Computed values

Br2 Cl1 Ni2 P1, two-dimensional structure, uniaxial strain ε_yy = +1.5%, y in-plane and ⊥ shortest lattice vector
functional: PBEsol
total magnetic moment per atom: 0.19 μ_B/atom

Al1 As1 P1 Sb1 [Pmm2], at 1 GPa
functional: PBE
remark: doubtful
unit cell dimension b: 4.406 Å
unit cell dimension c: 6.031 Å

cubic PbTiO3 [Pm-3m], on the lattice of BaTiO3
functional: PBEsol
G_Hill: 84.98 GPa
VRH Young's modulus: 215.0 GPa
single-crystal elastic constant C11: 251.4 GPa
single-crystal elastic constant C12: 103.2 GPa
single-crystal elastic constant C44: 93.11 GPa
lab value: unstrained PbTiO3 (P4mm): Young's modulus 81 GPa (298 K); unstrained PbTiO3 (cubic paraelectric, Pm-3m): C11 234 GPa (783 K), C44 62 GPa (783 K)

Ga6SbPTe4 [C2/m]
functional: PET-MAD-S 1.6 (machine-learned potential)
formation energy from the elements: -0.15 eV/atom

Al2 Cu1 [P-3m1]
functional: r2SCAN
remark: without LO-TO splitting
maximum zone-center phonon frequency (no LO-TO splitting): 356 1/cm

Co4 Cu1 [Cm], -3% axial strain along [100] at fixed cross-section
functional: PBEsol
remark: doubtful
E(ε) − E(0): 11.39 meV per atom

Ni1 Si4 W1 [F222]
functional: PET-OMat-S (machine-learned potential)
formation energy from the elements: 0.01 eV/atom

SbBN2 [Pmmn]
functional: rev-vdW-DF2
longest center-to-vertex distance in the B coordination polyhedron: 1.524 Å

Bi2 O10 Sb1 Ta1 [P4mm], cell parameters taken from TaNb2SbO10
functional: PBEsol
DOS within ~0.4 eV of E_F: 0.164 states/eV per atom

Al4 Ni3 Pt1 [P4/mmm], biaxially strained by +2% in the (100) plane
functional: PBE
DOS within ~0.2 eV of E_F: 0.418 states/eV per atom
E(ε) − E(0): 3.987 meV per atom
average in-plane stress (σ_xx + σ_yy)/2 (tensile > 0): 2.384 GPa

Mg1 O4 Sn3, two-dimensional structure
functional: r2SCAN
remark: doubtful
conduction band minimum below the vacuum level: 2.62 eV

F4 K1 Na1 Ni1 [Fmm2], biaxially strained by -0.5% in the (001) plane
functional: PBE
total magnetic moment per atom: 0.00 μ_B/atom